[r²SCAN] tetragonal Ni₄Pt₄V [I4/mmm]: formation energy from the elements = -0.28 eV atom⁻¹
[r²SCAN] La2Ni3AuSi4 [P-4m2]: nearest-neighbour Ni–Si distance = 2.36 Å, nearest-neighbour Au–Si distance = 2.49 Å, nearest-neighbour La–Si distance = 3.14 Å